Calculated properties

compound  space group  functional  Js [T]  spin polarisation P(EF) [%]
CuMn3I8  C2/m  r2SCAN+U+rVV10  0.41  100
Ba8Ag2Ga  C2/m  r²SCAN  0.005  -3